Simulation summary

the reaction SiH4* → SiH3* + H* on Si-terminated PtSi(011) (axes b < a < c) precovered with 3.8 CH2CHCH2 per nm², 1.58 nm² cell; r²SCAN+rVV10//rev-vdW-DF2 (remark: the same calculation in rev-vdW-DF2 missed its lab check on clean surfaces' barriers; the barrier may be too low, as DFT didn't follow the whole path); activation barrier from the adsorbed reactant 0.56 eV; reverse activation barrier from the separately adsorbed products 1.08 eV; energy of the transition state relative to the gas-phase reactant 0.28 eV
amorphous In-Zn oxide (In:Zn = 5:1), O atom (bonded to 3 In; to 4 In without the defect; 3.26 Å from the defect) at an O vacancy with one H 3.7 Å away (charge -1; as H on metal; the missing O was bonded to 3 In; the metals nearest to the vacant site are In at 1.9 Å, In at 2.0 Å, In at 2.4 Å, In at 2.7 Å and Zn at 4.0 Å); r2SCAN (remark: not checked against measurements; a learned potential made the glass; the structure isn't a minimum in HSE06; it may ionize in a larger cell; metals trap two of the electrons, and in HSE06 such forms are almost never as stable as charge +1; without the cell's charged background, about 0.2 eV higher per unit of positive charge; with the core hole its sign may differ); initial-state O 1s binding-energy shift (relative to its element's mean in the defect-free film) -0.45 eV; initial-state O 1s binding-energy shift (relative to the same atom without the defect) -0.46 eV
the reaction Hf(CH3O)(MeCp)2(NH2)* → Hf(CH3OH)(MeCp)2(NH)* on Hf/N-terminated HfN(100); harmonic transition-state theory on optB88-vdW//rev-vdW-DF2 (remark: the same calculation in rev-vdW-DF2 missed its lab check on barriers; a pose with a barely broken bond is lower; the barrier may be far too high, as the path may not begin at the reactant's lowest pose); log10 of the backward rate constant in s⁻¹ (300 °C) 5.2
α-cristobalite SiO2(101) with 4.9 single silanols per nm², reaction O-AlMe(OiPr)* + N2H4 → O-Al(OiPr)(NHNH2)* + CH4 (co-reactant's ligand exchange; following O-H* + AlMe2(OiPr) → O-AlMe(OiPr)* + CH4; the grafted Al is bonded to one O and one OH of the surface), 1.63 nm² cell; transition-state theory on HSE06-D3(BJ)//r²SCAN+rVV10 with a ωB97M-V cluster correction (remark: r2SCAN+rVV10 missed its lab check on barriers); log10 of the rate constant of crossing the barrier in s⁻¹ (from the adsorbed state, 300 °C) -0.8; log10 of the rate constant of crossing the barrier in s⁻¹ (from the adsorbed state, 400 °C) 1.2
Ge_3≡Ge• with added SH near the interface of HfO2 on Ge(001), bottom interface Ge(001)/HfO2, no. 2, 0.6 Å on the Ge side; r2SCAN (remark: one site in one model; the site was built around H, so may be tight; a lower structure may be missing; the passivant also bonds to other atoms; includes a wider rearrangement of the stack; a nearby site is lower; a lower state of another sort isn't counted; its depth differs with its charge; not checked against measurements); binding energy (positive if bound) relative to a free SH radical (charge 0 before and after) 3.27 eV; binding energy (positive if bound) relative to a free SH radical (Fermi level at the VBM of Ge) 3.03 eV; binding energy (positive if bound) relative to a free SH radical (Fermi level at mid-gap of Ge) 2.90 eV; binding energy (positive if bound) relative to a free SH radical (Fermi level at the CBM of Ge) 2.77 eV
ZrC (zirconium monocarbide) (Fm-3m), vacancy-assisted Zn migration, on the C sublattice, in a pair with one C vacancy; r2SCAN (remark: this method missed its lab check); activation energy of diffusion at a fixed vacancy concentration 3.15 eV
polar orthorhombic (Pca21) Hf0.25Zr0.75O2 with Al on 6.25% of the cation sites and compensating vacancies on 1.56% of the O sites, no applied stress, one quasirandom Zr23Hf7Al2O63 supercell, single-domain homogeneous reversal, Pbcm-mediated, O crossing from one side of the cation planes to the other; PBEsol (remark: not checked against measurements); switching barrier 132.6 meV per formula unit; energy of the reversed state relative to the start, with the dopants left in place 11.8 meV per formula unit; spontaneous polarization (half the charge switched along c) 72.1 μC/cm²
diffusion of the interstitial F along the Σ5 (210)[001] symmetric tilt grain boundary in fluorite NiSi2; r2SCAN (remark: not checked against measurements; some host atoms leave their sites in the lowest form); migration barrier (along [001]) 1.33 eV; migration barrier (along [1-20]) 1.33 eV; migration barrier in the easiest direction minus the bulk's 0.35 eV; migration barrier in the easiest direction minus the bulk's, plus the segregation energy -1.78 eV